compound	space group	system	functional	remark	result
SmBi2O4Br	P4/mmm	Ag on Bi's site	r2SCAN, against HSE06's band edges	4f levels left out	acceptor ionization energy ΔEA from the valence band edge 1.22 eV; depth ΔE of the deepest defect level from the closer of Ec and Ev 0.98 eV
hexagonal O1 Sn3 Zr5	#193	(112̄2) surface plane	the study of adsorption in HSE06 (starting from r2SCAN's structures)	-	DFT-HSE06 adsorption energy of atomic hydrogen -1.25 eV
cubic Rh6 Sb1 Sn1	#225	-	r2SCAN	-	volume 15.1 A^3/atom
triclinic La8 O24 Sc7 V1	#2	-	HSE06	-	E_f -3.62 eV per atom
kesterite AZTS	-	(101) surface plane	r2SCAN	-	E_surf 0.40 J/m²
monoclinic Cs3 Hg4	#12	(201̄) surface plane	r2SCAN+rVV10	-	workfunction 1.76 eV
cubic Ba6 Mg23	#225	(100) surface plane	RPBE	-	DFT-RPBE adsorption energy Ead of molecularly adsorbed N₂ -1.12 eV
Hf3Tc2Au	P4/mmm	-	r2SCAN	-	E_f -0.60 eV per atom
tetragonal Ca1 Hf1 Pt1	#129	-	r2SCAN	-	magnetic moment 0.00 μ_B/atom
Sr7Cu8InO16	I-4m2	-	r2SCAN+U	-	E_f -1.88 eV per atom
monoclinic Cu3 Mg9 Sr1	#12	(010) surface plane	r2SCAN	on the SrMgCu side of (010), next to Cu	r2SCAN activation energy for H₂ dissociation from the gas phase 0.255 eV; r2SCAN transition-state energy for H₂ dissociation 0.26 eV
cubic Ir1 Mo1 Ti2	#225	(211) surface plane	LDA	-	E_surf 3.10 J/m²
tetragonal Hf1 Sb1 Ti1	#139	(001) surface plane	r2SCAN	-	r²SCAN adsorption energy E_ads of molecularly adsorbed H₂O -0.75 eV
monoclinic Ru2 Y5	#15	(111̄) surface plane	r2SCAN	-	workfunction 3.03 eV
tetragonal Ge7 Ni4 Zr4	#139	spin-paired calculation	r2SCAN	-	E_f -0.64 eV per atom
tetragonal In1 Lu15 O64 V16	#119	-	r2SCAN	-	volume 12.7 A^3/atom
orthorhombic Ge23 Mn1 N24 V72	#42	-	PBEsol	-	volume 11.5 A^3/atom
orthorhombic Mo1 W1	#65	(131) surface plane	PBEsol	-	workfunction 4.29 eV
monoclinic C6 Nb1 Zr5	#12	single oxygen impurity atom	r2SCAN	-	ΔH_sol(O on C site) -4.97 eV; C-site substitutional solution enthalpy of O at solute saturation 0.14 eV; misfit volume of substitutional oxygen on the carbon sublattice -0.6 Å^3
L12 Fe3Al	Pm-3m	(221) surface	r2SCAN	-	E_surf 2.41 J/m²
Zr3SnO8	P2	(10-1) surface	r2SCAN	-	E_surf 2.02 J/m²
scheelite-type SrZnF₄	-	(101) surface plane	r2SCAN	-	E_surf 0.61 J/m²
tetragonal Ga1 Pt1 Zr4	#97	(312) surface plane	r2SCAN	-	E_surf 1.78 J/m²
monoclinic Cd1 Cu2 Se3 Si1 Te1	#8	-	r2SCAN+rVV10	-	E_f -0.38 eV per atom